amorphous InGaZnO4 of low density (5.53 g/cm³), O atom (bonded to 2 In and 1 Ga; 3.31 Å from the defect) at interstitial H (charge +1; as a hydroxyl; nearest metals In at 2.6 Å, Ga at 2.6 Å, In at 3.0 Å, Ga at 3.0 Å and Zn at 3.5 Å) | HSE06 on r2SCAN geometries (remark: such values missed their lab check; a learned potential made the glass; includes a lasting rearrangement of the glass) | quadrupole coupling C_Q of ¹⁷O 5.08 MHz
amorphous 1:2:1 indium-gallium-zinc oxide, O atom (bonded to 1 In and 2 Ga; 3.67 Å from the defect) at an O vacancy (charge +2; the missing O was bonded to 1 Ga and 3 Zn; nearest metals Zn at 2.2 Å, Zn at 2.4 Å, Ga at 2.7 Å, Zn at 2.9 Å and In at 3.5 Å) | HSE06 on r2SCAN geometries (remark: such values missed their lab check; a learned potential made the glass) | quadrupole coupling C_Q of ¹⁷O 6.22 MHz
a-InGaO (In:Ga = 1:1), O atom (bonded to 1 In and 3 Ga; 3.99 Å from the defect) at interstitial H (charge +1; as a hydroxyl; nearest metals Ga at 2.4 Å, In at 2.7 Å, Ga at 2.8 Å, In at 2.9 Å and In at 3.1 Å) | LAK on r2SCAN geometries (remark: such values missed their lab check; a learned potential made the glass; includes a lasting rearrangement of the glass) | quadrupole coupling C_Q of ¹⁷O -3.25 MHz
a-InGaO (In:Ga = 1:2), O atom (bonded to 3 Ga; 2.29 Å from the defect) at an O vacancy holding two H (charge 0; as two H on metals; the missing O was bonded to 4 Ga; nearest metals Ga at 1.6 Å, Ga at 2.1 Å, Ga at 2.3 Å, Ga at 2.3 Å and Ga at 3.2 Å) | HSE06 on r2SCAN geometries (remark: such values missed their lab check; a learned potential made the glass) | quadrupole coupling C_Q of ¹⁷O 5.65 MHz
amorphous In-Ga-Zn oxide (In:Ga:Zn = 1:1:2), O atom (bonded to 1 Ga and 2 Zn; to 1 Ga and 3 Zn without the defect; 1.61 Å from the defect) at interstitial H (charge +1; as a hydroxyl; nearest metals Zn at 2.2 Å, Zn at 2.4 Å, Zn at 2.5 Å, Ga at 2.5 Å and In at 2.7 Å) | HSE06 on r2SCAN geometries (remark: such values missed their lab check; a learned potential made the glass) | quadrupole coupling C_Q of ¹⁷O 4.30 MHz
amorphous 1:4:1 indium-gallium-zinc oxide, O atom (bonded to 1 In and 3 Ga; 2.97 Å from the defect) at an O vacancy holding one H (charge +1; as H on metal; the missing O was bonded to 1 In and 2 Ga; nearest metals Ga at 1.9 Å, In at 2.5 Å, Ga at 2.9 Å, Ga at 2.9 Å and Ga at 3.3 Å) | HSE06 on r2SCAN geometries (remark: such values missed their lab check; a learned potential made the glass; the sign means little, as η is near 1) | quadrupole coupling C_Q of ¹⁷O 2.20 MHz
a-GaZnO (Ga:Zn = 1:2), O atom (bonded to 3 Zn; to 4 Zn without the defect; 3.97 Å from the defect) at an O vacancy holding one H (charge -1; as H on metal; the missing O was bonded to 1 Ga and 3 Zn; nearest metals Zn at 1.5 Å, Zn at 1.6 Å, Zn at 1.8 Å, Zn at 2.0 Å and Zn at 3.3 Å) | LAK on r2SCAN geometries (remark: such values missed their lab check; a learned potential made the glass; metals trap two of the electrons, and in HSE06 such forms are almost never as stable as charge +1) | quadrupole coupling C_Q of ¹⁷O 3.98 MHz
amorphous 2:2:1 indium-gallium-zinc oxide, O atom (bonded to 1 In, 1 Ga and 1 Zn at 1.88 to 2.08 Å), quenched structure 1, no defects | LAK on r2SCAN geometries (remark: such values missed their lab check; a learned potential made the glass) | quadrupole coupling C_Q of ¹⁷O 3.22 MHz
amorphous 10:1:1 indium-gallium-zinc oxide, O atom (bonded to 3 In and 1 Zn; 3.51 Å from the defect) at an O vacancy holding one H (charge -1; as H on metal; the missing O was bonded to 4 In; nearest metals In at 1.7 Å, In at 1.9 Å, In at 2.2 Å, In at 3.1 Å and In at 3.7 Å) | HSE06 on r2SCAN geometries (remark: such values missed their lab check; a learned potential made the glass; it may ionize in a larger cell; metals trap two of the electrons, and in HSE06 such forms are almost never as stable as charge +1) | quadrupole coupling C_Q of ¹⁷O 3.44 MHz
a-InZnO (In:Zn = 1:5), O atom (bonded to 2 In and 2 Zn; 2.62 Å from the defect) at interstitial H (charge -1; as a hydroxyl; nearest metals Zn at 2.4 Å, Zn at 2.5 Å, Zn at 2.5 Å, Zn at 2.5 Å and Zn at 2.6 Å) | DFT (r2SCAN) (remark: such values missed their lab check; a learned potential made the glass; it may ionize in a larger cell; metals trap two of the electrons, and in HSE06 such forms are almost never as stable as charge +1) | quadrupole coupling C_Q of ¹⁷O 3.48 MHz | field-gradient asymmetry η 0.46
amorphous 2:3:1 indium-gallium-zinc oxide, O atom (bonded to 1 In and 2 Ga; 2.67 Å from the defect) at an O vacancy holding one H (charge +1; as H on metal; the missing O was bonded to 1 In and 2 Ga; nearest metals Ga at 1.7 Å, In at 2.0 Å, Ga at 2.8 Å, Ga at 2.9 Å and Ga at 3.3 Å) | HSE06 on r2SCAN geometries (remark: such values missed their lab check; a learned potential made the glass; the sign means little, as η is near 1) | quadrupole coupling C_Q of ¹⁷O 4.63 MHz
amorphous 1:1:4 indium-gallium-zinc oxide, O atom (bonded to 1 In and 3 Zn; 3.19 Å from the defect) at an O vacancy (charge 0; the missing O was bonded to 1 In, 1 Ga and 2 Zn; nearest metals Ga at 1.6 Å, Zn at 1.7 Å, In at 2.4 Å, Zn at 2.6 Å and Zn at 3.3 Å) | LAK on r2SCAN geometries (remark: such values missed their lab check; a learned potential made the glass) | quadrupole coupling C_Q of ¹⁷O 2.81 MHz
amorphous 4:2:3 indium-gallium-zinc oxide, O atom (bonded to 4 Zn; 3.61 Å from the defect) at an O vacancy (charge 0; the missing O was bonded to 1 In, 1 Ga and 2 Zn; nearest metals Ga at 1.7 Å, Zn at 1.9 Å, Zn at 2.0 Å, In at 2.9 Å and Ga at 3.2 Å) | DFT (r2SCAN) (remark: such values missed their lab check; a learned potential made the glass) | quadrupole coupling C_Q of ¹⁷O -1.59 MHz | field-gradient asymmetry η 0.57
a-InGaO (In:Ga = 2:1), O atom (bonded to 2 In and 2 Ga at 1.80 to 2.30 Å), quenched structure 1, no defects | LAK on r2SCAN geometries (remark: such values missed their lab check; a learned potential made the glass; the sign means little, as η is near 1) | quadrupole coupling C_Q of ¹⁷O -2.01 MHz
amorphous 1:3:2 indium-gallium-zinc oxide, O atom (bonded to 1 In and 2 Ga at 1.85 to 2.17 Å), quenched structure 1, no defects | HSE06 on r2SCAN geometries (remark: such values missed their lab check; a learned potential made the glass) | quadrupole coupling C_Q of ¹⁷O 5.22 MHz
a-GaZnO (Ga:Zn = 1:5), O atom (bonded to 1 Ga and 2 Zn; 3.25 Å from the defect) at an O vacancy holding one H (charge -1; as H on metal; the missing O was bonded to 2 Ga and 1 Zn; nearest metals Ga at 1.7 Å, Zn at 1.8 Å, Ga at 2.5 Å, Zn at 3.1 Å and Zn at 3.3 Å) | DFT (r2SCAN) (remark: such values missed their lab check; a learned potential made the glass; metals trap two of the electrons, and in HSE06 such forms are almost never as stable as charge +1) | quadrupole coupling C_Q of ¹⁷O 3.78 MHz | field-gradient asymmetry η 0.59
amorphous In-Ga-Zn oxide (In:Ga:Zn = 2:1:2), O atom (bonded to 1 In and 3 Ga; 2.77 Å from the defect) at an O vacancy holding two H (charge +2; as one H on metal and a hydroxyl; the missing O was bonded to 2 In, 1 Ga and 1 Zn; nearest metals Zn at 1.9 Å, In at 2.2 Å, Ga at 2.4 Å, In at 2.6 Å and Zn at 3.2 Å) | LAK on r2SCAN geometries (remark: such values missed their lab check; a learned potential made the glass) | quadrupole coupling C_Q of ¹⁷O 1.60 MHz
amorphous Ga-Zn oxide (Ga:Zn = 5:1), O atom (bonded to 3 Ga at 1.84 to 1.94 Å) (the 2nd highest in coupling of 3 such), defect-free, quenched sample 1 | r2SCAN with semicore states (remark: such values missed their lab check; a learned potential made the glass) | quadrupole coupling C_Q of ¹⁷O 6.13 MHz
a-InGaO (In:Ga = 1:5), O atom (bonded to 2 In and 2 Ga; 3.83 Å from the defect) at interstitial H (charge +1; as a hydroxyl; nearest metals Ga at 2.3 Å, Ga at 2.4 Å, Ga at 2.5 Å, In at 3.1 Å and In at 3.2 Å) | HSE06 on r2SCAN geometries (remark: such values missed their lab check; a learned potential made the glass) | quadrupole coupling C_Q of ¹⁷O -2.84 MHz
amorphous 1:3:6 indium-gallium-zinc oxide, O atom (bonded to 2 Ga and 1 Zn; 3.90 Å from the defect) at interstitial H (charge +1; as a hydroxyl; nearest metals Zn at 2.2 Å, Zn at 2.4 Å, Zn at 2.4 Å, Ga at 2.6 Å and Zn at 2.8 Å) | DFT (r2SCAN) (remark: such values missed their lab check; a learned potential made the glass; includes a lasting rearrangement of the glass) | quadrupole coupling C_Q of ¹⁷O 5.01 MHz | field-gradient asymmetry η 0.52
a-GaZnO (Ga:Zn = 1:1), O atom (bonded to 1 Ga and 2 Zn at 1.86 to 1.98 Å), quenched structure 2, no defects | HSE06 on r2SCAN geometries (remark: such values missed their lab check; a learned potential made the glass) | quadrupole coupling C_Q of ¹⁷O 5.40 MHz
amorphous In-Ga-Zn oxide (In:Ga:Zn = 3:1:2), O atom (bonded to 2 In and 1 Ga; 2.78 Å from the defect) at interstitial H (charge -1; as H on metal; nearest metals Zn at 1.8 Å, In at 1.9 Å, In at 2.8 Å, Zn at 3.1 Å and Ga at 3.3 Å) | DFT (r2SCAN) (remark: such values missed their lab check; a learned potential made the glass; usually not the lowest form at this charge) | quadrupole coupling C_Q of ¹⁷O 4.71 MHz | field-gradient asymmetry η 0.67
a-InZnO (In:Zn = 1:1), O atom (bonded to 3 In and 1 Zn; 3.04 Å from the defect) at an O vacancy holding two H (charge 0; as two H on metals; the missing O was bonded to 2 In and 1 Zn; nearest metals Zn at 1.9 Å, In at 2.0 Å, In at 2.1 Å, In at 3.1 Å and In at 3.4 Å) | HSE06 on r2SCAN geometries (remark: such values missed their lab check; a learned potential made the glass; includes a lasting rearrangement of the glass; the sign means little, as η is near 1) | quadrupole coupling C_Q of ¹⁷O -1.93 MHz
a-InZnO (In:Zn = 2:1), O atom (bonded to 2 In and 2 Zn; 3.06 Å from the defect) at an O vacancy (charge 0; the missing O was bonded to 2 In and 2 Zn; nearest metals In at 1.7 Å, Zn at 2.2 Å, In at 2.4 Å, Zn at 2.6 Å and Zn at 3.3 Å) | LAK on r2SCAN geometries (remark: such values missed their lab check; a learned potential made the glass) | quadrupole coupling C_Q of ¹⁷O 2.28 MHz
Ga2O3 in the amorphous state, O atom (bonded to 4 Ga; to 3 Ga without the defect; 3.32 Å from the defect) at an O vacancy (charge +2; the missing O was bonded to 3 Ga; nearest metals Ga at 2.2 Å, Ga at 2.3 Å, Ga at 2.7 Å, Ga at 3.3 Å and Ga at 3.8 Å) | LAK on r2SCAN geometries (remark: such values missed their lab check; a learned potential made the glass) | quadrupole coupling C_Q of ¹⁷O 1.76 MHz
amorphous 3:1:1 indium-gallium-zinc oxide, O atom (bonded to 3 In and 1 Zn at 2.11 to 2.24 Å), quenched structure 4, no defects | r2SCAN with semicore states (remark: such values missed their lab check; a learned potential made the glass) | quadrupole coupling C_Q of ¹⁷O -2.94 MHz